Relaxed structures from a DFT study of an O vacancy near the interface of amorphous La2O3 on amorphous HfO2

They can include metastable forms and reference structures, such as a clean host or a free molecule. Learned potentials proposed many of the starting structures, and made any amorphous part.

A periodic cell (Hf40La36O133, charge -2), relaxed in r2SCAN:
209
Lattice="11 0 0 0 11 0 0 0 24.8596" pbc="T T T"
La 1.956 9.168 0.067
La 1.206 4.708 0.296
O 4.427 6.16 0.301
Hf 9.659 7.114 0.336
O 8.268 2.17 0.373
O 0.578 7.36 0.866
La 7.594 10.548 0.905
O 0.705 10.829 0.871
La 4.359 1.939 1.093
O 8.852 8.519 1.442
O 0.312 3.028 1.503
La 7.575 4.346 1.479
O 5.896 8.559 1.582
O 9.489 5.629 1.723
O 2.882 8.57 2.048
O 5.999 0.593 2.264
O 3.755 3.791 2.379
La 4.048 5.998 2.853
La 0.755 0.786 2.972
O 3.243 0.834 3.126
O 6.382 5.71 3.057
La 4.552 9.78 3.229
La 0.807 7.955 3.333
O 9.493 0.148 3.411
La 7.698 7.703 3.419
O 8.155 3.457 3.555
La 10.596 4.26 3.695
O 1.579 5.849 3.743
La 7.558 1.208 4.022
La 3.459 2.766 4.546
O 9.742 7.834 4.459
O 6.619 9.426 4.503
O 1.114 10.012 4.478
O 0.968 2.57 4.55
O 4.285 4.937 5.044
O 3.886 8.175 4.977
O 5.761 2.246 5.262
La 6.604 4.491 5.328
La 9.882 10.063 5.711
O 7.329 6.655 5.814
O 10.008 4.362 5.886
O 8.476 0.899 6.198
La 2.625 6.386 6.347
La 2.652 10.449 6.256
O 0.695 7.669 6.502
La 9.62 6.568 6.63
La 5.692 8.235 6.565
O 2.833 1.905 6.741
La 0.502 2.602 6.945
O 5.067 10.46 7.114
O 0.571 10.864 7.194
La 6.567 1.222 7.444
O 1.686 4.528 7.629
O 9.088 8.818 7.639
O 3.082 8.688 7.848
O 6.49 3.551 7.894
O 4.34 5.831 7.893
La 3.89 3.487 8.303
La 0.673 8.807 8.586
O 9.638 6.066 8.944
O 5.924 8.146 9.072
O 0.547 2.364 9.355
La 4.367 9.983 9.408
O 7.44 0.224 9.514
O 4.509 1.383 9.543
La 7.724 4.837 9.557
La 8.07 8.908 9.715
La 0.563 4.941 9.959
La 3.973 6.628 9.991
O 1.699 7.079 10.003
O 2.099 10.324 10.028
La 9.731 0.966 10.222
O 2.908 4.135 10.373
O 10.256 9.595 10.375
O 9.168 3.416 10.521
La 2.135 1.414 10.827
O 5.946 4.126 11.095
La 6.168 1.819 11.317
O 3.968 8.603 11.562
O 7.798 6.06 11.663
La 1.305 8.892 11.874
O 8.366 1.218 12.115
O 0.1 1.268 12.213
O 4.477 5.909 12.327
O 7.732 9.596 12.33
O 3.934 1.758 12.376
O 0.911 4.633 12.434
O 10.798 7.078 12.354
La 3.157 3.983 12.795
Hf 6.411 5.191 12.83
La 9.682 3.213 12.877
La 8.681 7.7 13.1
O 2.145 10.858 13.104
O 7.209 3.333 13.331
Hf 4.271 7.712 13.329
O 2.276 7.39 13.513
O 6.027 0.792 13.609
Hf 8.052 0.029 13.67
O 6.254 7.227 13.68
Hf 0.707 6.183 13.853
Hf 3.903 0.407 13.999
Hf 0.449 0.467 14.199
O 4.391 9.449 14.407
O 9.574 1.506 14.474
O 5.218 4.404 14.476
O 1.35 2.275 14.625
O 10.594 4.537 14.733
O 7.874 5.78 14.752
Hf 6.276 2.509 14.948
O 2.374 5.032 14.913
O 10.212 7.183 15.017
O 4.196 2.027 15.085
O 7.639 8.988 15.41
O 4.466 7.064 15.487
O 7.441 0.824 15.686
Hf 6.622 7.122 15.767
Hf 9.828 9.036 15.929
O 2.705 10.905 15.856
O 8.059 3.368 16.042
Hf 1.123 3.67 15.968
Hf 4.121 4.899 16.132
Hf 9.338 5.386 16.131
O 10.966 0.229 16.267
Hf 3.969 9.075 16.4
O 5.12 10.985 16.466
Hf 9.269 1.419 16.58
O 5.472 3.009 16.887
O 2.918 3.426 16.887
O 0.352 5.689 16.899
O 8.5 7.071 17.033
Hf 6.857 10.235 17.007
Hf 3.764 1.519 17.164
O 10.673 2.9 17.184
O 5.927 5.561 17.226
O 2.271 8.326 17.221
O 5.761 8.433 17.236
Hf 1.439 10.305 17.456
O 8.832 10.497 17.454
O 3.339 6.014 17.657
O 10.833 8.952 17.677
Hf 7.131 3.638 17.888
O 1.851 1.371 18.047
O 8.787 4.826 18.079
O 7.989 1.848 18.234
O 3.485 10.321 18.234
Hf 1.416 6.605 18.28
O 1.42 4.509 19.011
Hf 4.85 6.25 18.96
O 6.241 10.321 18.967
O 4.62 1.683 19.141
Hf 0.566 2.607 19.147
Hf 8.867 6.51 19.142
O 8.462 8.497 19.181
O 10.166 1.014 19.315
Hf 9.873 9.978 19.284
O 0.965 10.214 19.512
O 10.836 6.969 19.638
O 6.857 6.497 19.68
O 7.024 3.41 19.891
O 4.458 4.562 19.85
Hf 4.461 10.776 19.915
O 2.711 6.647 20.109
O 4.793 7.949 20.07
Hf 6.698 8.646 20.144
O 9.929 3.314 20.322
Hf 8.455 1.832 20.359
O 1.72 2.61 20.84
Hf 5.253 2.827 20.788
Hf 2.424 4.674 20.813
O 8.427 10.697 20.773
O 10.332 9.114 21.238
O 3.163 9.644 21.166
O 9.064 5.862 21.289
Hf 1.221 9.942 21.433
O 5.731 9.956 21.401
O 0.644 5.216 21.509
O 4.11 1.052 21.648
O 6.699 1.667 21.66
Hf 3.602 7.636 21.824
O 7.567 7.952 21.808
Hf 10.805 7.026 21.915
O 3.725 3.502 22.026
Hf 10.099 4.038 22.257
O 6.109 4.231 22.312
O 9.092 2.179 22.43
O 1.532 8.12 22.411
Hf 7.347 5.94 22.474
Hf 8.575 9.567 22.523
O 2.978 5.841 22.613
O 1.077 0.437 22.66
O 5.372 6.683 22.678
Hf 2.471 2.009 22.796
Hf 4.987 10.706 23.113
O 0.643 3.13 23.357
O 8.383 4.388 23.41
O 9.726 8.094 23.378
Hf 7.248 2.563 23.489
Hf 4.503 4.768 23.61
O 10.599 5.743 23.666
O 4.107 8.816 23.654
O 6.689 9.435 23.837
O 9.067 10.741 23.969
O 3.346 0.568 24.119
O 6.041 0.981 24.206
O 3.069 3.385 24.373
O 7.423 6.627 24.43
La 10.471 1.44 24.561
Hf 5.684 7.744 24.643
O 5.849 3.625 24.777

A periodic cell (Hf40La36O133, charge -1, net moment 1 μB), relaxed in r2SCAN:
209
Lattice="11 0 0 0 11 0 0 0 24.8596" pbc="T T T"
La 1.967 9.16 0.085
La 1.213 4.705 0.305
O 4.426 6.159 0.297
Hf 9.665 7.112 0.344
O 8.273 2.171 0.368
O 0.584 7.355 0.869
La 7.603 10.547 0.913
O 0.713 10.825 0.871
La 4.365 1.94 1.096
O 8.857 8.516 1.444
O 0.32 3.023 1.503
La 7.577 4.349 1.476
O 5.901 8.562 1.583
O 9.497 5.622 1.72
O 2.892 8.555 2.058
O 6.005 0.594 2.262
O 3.754 3.793 2.375
La 4.048 6.002 2.853
La 0.759 0.785 2.97
O 3.248 0.833 3.125
O 6.383 5.71 3.058
La 4.558 9.781 3.233
La 0.809 7.952 3.342
O 9.492 0.145 3.402
La 7.699 7.704 3.42
O 8.156 3.459 3.55
La 10.599 4.261 3.689
O 1.584 5.847 3.751
La 7.563 1.213 4.018
O 0.972 2.571 4.547
La 3.461 2.768 4.541
O 9.741 7.833 4.461
O 6.619 9.424 4.51
O 1.116 10.014 4.478
O 4.288 4.936 5.046
O 3.887 8.175 4.981
O 5.765 2.248 5.266
La 6.608 4.494 5.311
La 9.883 10.065 5.7
O 7.331 6.653 5.817
O 10.008 4.361 5.88
O 8.486 0.905 6.197
La 2.659 10.454 6.248
La 2.624 6.385 6.338
O 0.695 7.667 6.493
La 9.62 6.563 6.625
La 5.692 8.228 6.56
O 2.834 1.91 6.743
La 0.495 2.606 6.928
O 5.074 10.455 7.122
O 0.578 10.861 7.189
La 6.573 1.22 7.433
O 1.68 4.535 7.637
O 9.1 8.82 7.641
O 3.082 8.685 7.846
O 6.485 3.54 7.917
O 4.341 5.83 7.894
La 3.901 3.491 8.283
La 0.672 8.814 8.561
O 9.628 6.053 8.944
O 5.928 8.134 9.087
O 0.52 2.365 9.339
La 4.371 9.972 9.399
O 7.441 0.234 9.524
O 4.5 1.379 9.545
La 7.714 4.836 9.553
La 8.075 8.915 9.703
La 0.562 4.935 9.941
La 3.972 6.62 9.987
O 1.699 7.082 10.01
O 2.1 10.325 10.015
La 9.728 0.976 10.218
O 2.891 4.085 10.373
O 10.261 9.611 10.375
O 9.142 3.403 10.54
La 2.154 1.434 10.756
O 5.91 4.128 11.096
La 6.163 1.813 11.302
O 3.944 8.593 11.564
O 7.802 6.019 11.685
La 1.296 8.884 11.825
O 8.371 1.208 12.131
O 0.13 1.348 12.225
O 4.428 5.899 12.343
O 10.793 7.086 12.348
O 7.722 9.578 12.335
O 3.922 1.715 12.369
O 0.911 4.643 12.431
La 3.137 3.946 12.798
Hf 6.376 5.181 12.819
La 9.644 3.231 12.879
La 8.673 7.68 13.092
O 2.127 10.823 13.135
O 7.194 3.33 13.325
Hf 4.242 7.709 13.328
O 6.036 0.782 13.607
O 2.239 7.454 13.56
Hf 8.049 0.01 13.666
O 6.232 7.217 13.671
Hf 0.713 6.18 13.835
Hf 3.92 0.393 13.994
Hf 0.492 0.561 14.156
O 4.406 9.443 14.413
O 9.588 1.454 14.487
O 5.214 4.395 14.479
O 1.351 2.311 14.641
O 10.591 4.543 14.735
O 7.867 5.799 14.775
Hf 6.281 2.502 14.949
O 2.379 5.044 14.906
O 10.236 7.19 15.009
O 4.193 2.014 15.079
O 7.618 8.99 15.415
O 4.457 7.065 15.486
O 7.453 0.818 15.688
Hf 6.59 7.13 15.752
O 2.692 10.88 15.866
O 8.068 3.351 16.032
Hf 1.121 3.72 16.004
Hf 9.75 8.983 16.005
Hf 4.123 4.906 16.127
Hf 9.346 5.42 16.121
O 10.974 0.12 16.216
Hf 3.957 9.082 16.401
O 5.109 10.998 16.464
Hf 9.285 1.404 16.602
O 5.471 3.013 16.881
O 2.921 3.433 16.885
O 0.37 5.679 16.897
O 8.576 7.144 17.02
Hf 6.838 10.248 17.02
Hf 3.766 1.525 17.166
O 10.68 2.875 17.176
O 5.933 5.572 17.209
O 2.241 8.353 17.197
O 5.752 8.441 17.235
Hf 1.441 10.328 17.512
O 8.824 10.475 17.456
O 3.339 6.035 17.649
O 10.84 8.955 17.713
Hf 7.136 3.642 17.87
O 1.852 1.367 18.049
O 8.776 4.86 18.051
O 7.977 1.84 18.218
O 3.487 10.314 18.246
Hf 1.42 6.614 18.291
O 1.419 4.506 19
Hf 4.852 6.253 18.958
O 6.242 10.325 18.974
O 4.617 1.686 19.136
Hf 0.564 2.614 19.164
Hf 8.876 6.515 19.16
O 8.468 8.498 19.2
O 10.154 1.019 19.264
Hf 9.865 9.986 19.319
O 0.96 10.242 19.545
O 10.844 6.965 19.642
O 6.855 6.504 19.656
O 4.456 4.564 19.84
O 7.029 3.414 19.874
Hf 4.463 10.783 19.929
O 2.703 6.65 20.099
O 4.789 7.945 20.075
Hf 6.693 8.64 20.147
O 9.93 3.312 20.313
Hf 8.45 1.839 20.357
O 1.72 2.609 20.839
Hf 5.258 2.835 20.784
Hf 2.428 4.677 20.812
O 8.44 10.71 20.782
O 10.337 9.112 21.249
O 3.163 9.646 21.169
O 9.063 5.862 21.284
O 5.735 9.957 21.403
O 0.643 5.211 21.501
Hf 1.227 9.938 21.464
O 4.117 1.056 21.648
O 6.704 1.672 21.647
Hf 3.609 7.637 21.835
O 7.563 7.946 21.805
Hf 10.811 7.021 21.927
O 3.728 3.503 22.02
Hf 10.106 4.036 22.263
O 6.116 4.234 22.304
O 9.096 2.18 22.419
O 1.536 8.116 22.427
Hf 7.353 5.94 22.485
Hf 8.568 9.563 22.536
O 2.982 5.839 22.6
O 1.081 0.442 22.671
O 5.376 6.681 22.681
Hf 2.478 2.012 22.803
Hf 4.991 10.706 23.118
O 0.648 3.13 23.357
O 8.392 4.387 23.412
O 9.714 8.082 23.378
Hf 7.254 2.561 23.488
Hf 4.508 4.768 23.61
O 10.607 5.741 23.662
O 4.112 8.814 23.653
O 6.696 9.432 23.837
O 9.075 10.737 23.972
O 3.355 0.571 24.118
O 6.051 0.98 24.201
O 3.075 3.385 24.369
O 7.423 6.621 24.439
La 10.479 1.437 24.566
Hf 5.688 7.742 24.649
O 5.854 3.625 24.768

A periodic cell (Hf40La36O133, charge +1, net moment 1 μB), relaxed in r2SCAN:
209
Lattice="11 0 0 0 11 0 0 0 24.8596" pbc="T T T"
La 1.94 9.266 0.037
O 4.424 6.208 0.296
Hf 9.631 7.168 0.303
O 8.239 2.22 0.362
La 1.139 4.828 0.456
O 0.531 7.503 0.815
La 7.611 10.603 0.913
O 0.697 10.903 0.872
La 4.442 1.969 1.122
La 7.529 4.414 1.408
O 8.826 8.566 1.418
O 0.283 3.001 1.542
O 9.527 5.617 1.614
O 5.894 8.63 1.56
O 2.874 8.651 2.014
O 6.056 0.611 2.33
O 4.356 3.735 2.538
La 4.061 6.032 2.791
O 1.573 5.624 2.913
La 0.803 0.779 2.981
O 6.441 5.854 3.016
O 3.281 0.875 3.158
La 4.569 9.801 3.209
La 0.882 7.887 3.256
O 9.475 0.194 3.402
La 7.763 7.795 3.401
O 8.107 3.492 3.489
La 10.564 4.202 3.601
La 7.587 1.241 4.087
O 9.838 7.758 4.397
O 1.14 9.957 4.436
O 1.038 2.603 4.514
La 3.51 2.781 4.577
O 6.697 9.494 4.564
O 3.951 8.157 4.909
O 4.191 5.062 5.012
La 6.572 4.608 5.052
O 5.84 2.398 5.535
La 9.94 10.022 5.655
O 10.055 4.306 5.845
O 7.386 6.641 5.771
O 8.658 0.924 6.236
La 2.709 10.383 6.219
La 2.797 6.358 6.547
O 0.791 7.502 6.461
La 5.777 8.249 6.496
La 9.67 6.487 6.592
O 2.835 1.789 6.694
La 0.489 2.548 6.874
O 5.12 10.401 7.134
O 0.646 10.715 7.154
La 6.714 1.088 7.477
O 1.755 4.426 7.648
O 9.176 8.76 7.589
O 3.203 8.495 7.792
O 4.526 5.519 8.014
La 3.893 3.279 8.302
La 0.713 8.727 8.509
O 6.629 2.952 8.844
O 9.657 6.056 8.936
O 6.017 7.984 9.085
O 0.51 2.228 9.286
La 4.447 9.825 9.398
O 7.458 0.01 9.537
O 4.375 1.199 9.588
La 7.784 4.819 9.69
La 8.176 8.755 9.657
La 0.592 4.837 9.935
O 2.171 10.173 9.945
La 4.098 6.462 10.047
O 1.804 6.976 9.996
La 9.701 0.931 10.211
O 10.322 9.617 10.33
O 2.908 3.915 10.4
O 9.397 3.54 10.649
La 2.147 1.3 10.715
La 6.104 1.864 11.102
O 5.887 4.177 11.248
O 3.991 8.521 11.564
La 1.383 8.783 11.725
O 7.842 6.019 11.77
O 8.326 1.3 12.103
O 0.107 1.271 12.248
O 3.889 1.661 12.344
O 4.42 5.887 12.435
O 10.811 7.106 12.357
O 7.815 9.615 12.418
O 0.953 4.647 12.451
La 3.165 3.887 12.804
La 9.725 3.216 12.919
Hf 6.409 5.178 12.915
La 8.696 7.689 13.148
O 2.132 10.734 13.14
Hf 4.251 7.702 13.356
O 7.288 3.376 13.457
Hf 7.985 0.138 13.624
O 6.037 0.822 13.594
O 2.246 7.502 13.601
O 6.261 7.232 13.727
Hf 0.75 6.184 13.832
Hf 3.941 0.386 13.968
Hf 0.575 0.576 14.159
O 4.466 9.456 14.422
O 5.227 4.408 14.523
O 9.625 1.28 14.613
O 1.306 2.331 14.633
O 10.585 4.594 14.749
O 2.38 5.055 14.914
O 7.912 5.848 14.896
O 4.169 2.028 15.045
Hf 6.251 2.525 14.971
O 10.364 7.327 15.007
O 4.469 7.09 15.518
O 7.722 8.975 15.499
O 7.43 0.87 15.705
Hf 6.578 7.152 15.787
O 0.122 10.469 15.901
O 2.725 10.917 15.855
Hf 1.132 3.759 16.021
O 8.066 3.377 16.147
Hf 4.111 4.928 16.145
Hf 9.353 5.326 16.225
Hf 9.758 8.832 16.195
Hf 3.974 9.13 16.398
O 5.12 0.03 16.476
Hf 9.151 1.564 16.775
O 5.419 3.056 16.873
O 2.912 3.455 16.893
O 0.367 5.693 16.904
Hf 3.732 1.533 17.144
O 10.607 2.992 17.125
O 8.723 7.123 17.101
Hf 6.846 10.308 17.059
O 5.914 5.601 17.241
O 2.247 8.389 17.19
O 5.774 8.496 17.235
O 8.885 10.499 17.382
Hf 1.437 10.305 17.529
O 3.302 6.058 17.646
O 1.747 1.395 17.896
Hf 7.01 3.729 17.943
O 10.863 8.869 17.891
O 7.731 1.827 18.231
O 8.717 4.859 18.152
O 3.456 10.37 18.238
Hf 1.388 6.653 18.309
O 10.02 1.135 18.953
O 1.389 4.512 18.992
Hf 4.778 6.28 18.988
O 6.239 10.367 18.989
O 4.562 1.724 19.133
Hf 0.564 2.642 19.168
Hf 8.857 6.546 19.225
O 8.434 8.56 19.185
Hf 9.81 10.085 19.328
O 0.874 10.477 19.559
O 6.804 6.533 19.653
O 10.828 6.929 19.684
O 4.42 4.566 19.837
O 6.997 3.466 19.922
Hf 4.445 10.826 19.936
O 2.689 6.658 20.074
O 4.735 7.992 20.058
Hf 6.646 8.645 20.138
O 9.946 3.287 20.329
Hf 8.398 1.909 20.375
O 1.71 2.605 20.818
Hf 5.199 2.858 20.818
Hf 2.396 4.695 20.824
O 8.499 10.833 20.789
O 3.114 9.682 21.109
O 10.324 9.14 21.204
O 9.036 5.869 21.297
Hf 1.194 9.995 21.45
O 5.717 9.982 21.395
O 0.622 5.221 21.504
O 4.098 1.085 21.649
O 6.664 1.689 21.649
Hf 3.588 7.691 21.841
O 7.56 7.977 21.771
Hf 10.808 7.052 21.929
O 3.674 3.523 22.059
Hf 10.092 4.073 22.296
O 6.064 4.276 22.287
O 9.046 2.236 22.41
O 1.517 8.163 22.409
Hf 7.314 5.968 22.479
Hf 8.548 9.606 22.532
O 2.971 5.885 22.566
O 1.071 0.453 22.707
O 5.354 6.745 22.671
Hf 2.432 2.058 22.868
Hf 4.989 10.763 23.113
O 9.688 8.13 23.341
O 0.629 3.149 23.36
O 8.356 4.43 23.429
Hf 7.228 2.6 23.485
Hf 4.457 4.806 23.628
O 4.098 8.878 23.625
O 10.59 5.792 23.653
O 6.701 9.476 23.81
O 9.075 10.777 23.954
O 3.352 0.627 24.117
O 6.048 1.008 24.226
O 7.4 6.672 24.424
O 3.045 3.471 24.458
La 10.45 1.498 24.6
Hf 5.679 7.804 24.628
O 5.837 3.661 24.724

A periodic cell (Hf40La36O133, charge +1, net moment 1 μB), relaxed in r2SCAN:
209
Lattice="11 0 0 0 11 0 0 0 24.8596" pbc="T T T"
La 1.969 9.174 0.087
La 1.212 4.705 0.332
O 4.42 6.175 0.282
Hf 9.68 7.122 0.347
O 8.267 2.171 0.369
O 0.597 7.36 0.86
La 7.607 10.553 0.92
O 0.722 10.841 0.872
La 4.364 1.948 1.109
O 8.871 8.528 1.439
O 0.315 3.026 1.505
La 7.591 4.364 1.459
O 5.913 8.586 1.569
O 9.516 5.631 1.713
O 2.902 8.567 2.049
O 6.016 0.61 2.269
O 3.739 3.805 2.367
La 4.042 6.017 2.846
La 0.77 0.795 2.974
O 3.26 0.843 3.136
O 6.392 5.72 3.05
La 4.567 9.79 3.226
La 0.822 7.959 3.339
O 9.494 0.153 3.392
La 7.715 7.721 3.411
O 8.157 3.472 3.533
La 10.606 4.272 3.686
O 1.591 5.851 3.74
La 7.577 1.226 4.019
O 0.983 2.586 4.544
La 3.469 2.781 4.538
O 9.753 7.838 4.457
O 6.63 9.432 4.511
O 1.127 10.023 4.478
O 4.297 4.952 5.028
O 3.9 8.169 4.96
La 6.627 4.523 5.237
O 5.792 2.282 5.305
La 9.899 10.07 5.68
O 7.35 6.66 5.803
O 9.999 4.358 5.877
O 8.535 0.924 6.197
La 2.678 10.463 6.234
La 2.639 6.384 6.326
O 0.708 7.662 6.48
La 5.704 8.225 6.531
La 9.63 6.559 6.612
O 2.837 1.908 6.736
La 0.489 2.604 6.907
O 5.096 10.45 7.122
O 0.6 10.85 7.186
La 6.617 1.205 7.422
O 1.672 4.538 7.643
O 9.124 8.827 7.64
O 3.111 8.654 7.828
O 4.367 5.798 7.883
O 6.492 3.451 8.105
La 3.928 3.473 8.248
La 0.69 8.817 8.522
O 9.628 6.07 8.95
O 5.963 8.103 9.09
O 0.509 2.349 9.327
La 4.404 9.947 9.372
O 7.45 0.222 9.555
O 4.475 1.354 9.558
La 7.749 4.825 9.584
La 8.116 8.877 9.671
La 0.578 4.925 9.909
La 4.012 6.609 9.955
O 1.734 7.081 10.015
O 2.133 10.305 9.986
La 9.732 0.967 10.211
O 2.914 4.056 10.362
O 10.283 9.628 10.377
O 9.216 3.427 10.598
La 2.172 1.428 10.682
La 6.138 1.804 11.24
O 5.922 4.104 11.158
O 3.97 8.591 11.561
O 7.841 5.994 11.737
La 1.355 8.841 11.741
O 8.37 1.237 12.161
O 0.138 1.325 12.247
O 4.457 5.907 12.342
O 10.811 7.104 12.345
O 3.899 1.681 12.359
O 0.932 4.639 12.425
O 7.765 9.586 12.411
La 3.167 3.945 12.75
Hf 6.398 5.159 12.839
La 9.689 3.214 12.894
La 8.693 7.663 13.115
O 2.128 10.736 13.171
Hf 4.263 7.707 13.316
O 7.257 3.346 13.41
O 6.046 0.797 13.588
O 2.263 7.472 13.56
Hf 7.997 0.075 13.664
O 6.264 7.206 13.697
Hf 0.749 6.178 13.811
Hf 3.929 0.375 13.975
Hf 0.57 0.599 14.158
O 4.472 9.447 14.413
O 5.221 4.399 14.481
O 9.63 1.282 14.626
O 1.339 2.321 14.649
O 10.59 4.578 14.734
O 2.389 5.045 14.893
O 7.926 5.835 14.873
Hf 6.26 2.515 14.97
O 10.371 7.317 14.989
O 4.199 1.999 15.065
O 4.476 7.077 15.49
O 7.735 8.97 15.471
O 7.432 0.851 15.708
Hf 6.581 7.132 15.755
O 0.137 10.456 15.893
O 2.748 10.901 15.87
Hf 1.144 3.76 16.015
O 8.071 3.362 16.132
Hf 4.123 4.913 16.122
Hf 9.361 5.32 16.206
Hf 9.772 8.818 16.184
Hf 3.986 9.109 16.391
O 5.134 0.004 16.496
Hf 9.162 1.545 16.776
O 5.434 3.055 16.867
O 2.924 3.439 16.88
O 0.375 5.683 16.894
Hf 3.747 1.516 17.148
O 10.628 2.964 17.119
O 8.737 7.113 17.09
Hf 6.857 10.279 17.061
O 5.93 5.591 17.211
O 2.256 8.367 17.177
O 5.789 8.469 17.216
O 8.897 10.476 17.38
Hf 1.452 10.282 17.529
O 3.317 6.041 17.629
O 1.77 1.367 17.91
Hf 7.026 3.72 17.942
O 10.875 8.845 17.881
O 8.738 4.841 18.136
O 7.746 1.816 18.23
O 3.468 10.328 18.25
Hf 1.404 6.634 18.302
O 10.04 1.102 18.948
O 1.403 4.491 18.978
Hf 4.797 6.265 18.97
O 6.259 10.329 18.993
O 4.588 1.692 19.13
Hf 0.575 2.619 19.156
Hf 8.877 6.521 19.219
O 8.455 8.532 19.19
Hf 9.828 10.054 19.332
O 6.825 6.512 19.626
O 0.891 10.429 19.566
O 10.848 6.903 19.684
O 4.458 4.545 19.811
O 7.024 3.453 19.921
Hf 4.464 10.79 19.937
O 2.709 6.631 20.066
O 4.758 7.962 20.065
Hf 6.67 8.613 20.148
O 9.959 3.256 20.326
Hf 8.412 1.877 20.38
O 1.728 2.578 20.801
Hf 5.23 2.832 20.804
Hf 2.418 4.67 20.807
O 8.523 10.798 20.799
O 3.137 9.649 21.124
O 10.339 9.097 21.215
O 9.054 5.833 21.3
O 5.738 9.951 21.4
O 0.644 5.184 21.504
Hf 1.212 9.95 21.457
O 4.118 1.052 21.646
O 6.687 1.668 21.642
Hf 3.609 7.652 21.849
O 7.585 7.936 21.779
Hf 10.826 7.011 21.938
O 3.705 3.502 22.016
Hf 10.1 4.036 22.289
O 6.098 4.232 22.314
O 9.061 2.2 22.414
O 1.537 8.117 22.415
Hf 7.346 5.935 22.508
Hf 8.576 9.559 22.544
O 2.989 5.845 22.568
O 1.075 0.43 22.682
O 5.38 6.697 22.671
Hf 2.469 2.006 22.817
Hf 5.002 10.716 23.121
O 0.644 3.115 23.353
O 8.383 4.391 23.445
O 9.721 8.088 23.37
Hf 7.239 2.564 23.507
Hf 4.496 4.771 23.621
O 4.112 8.827 23.633
O 10.61 5.738 23.659
O 6.709 9.434 23.818
O 9.081 10.737 23.967
O 3.36 0.581 24.11
O 6.053 0.981 24.21
O 3.069 3.39 24.367
O 7.421 6.634 24.444
La 10.474 1.438 24.586
Hf 5.69 7.754 24.646
O 5.844 3.632 24.775
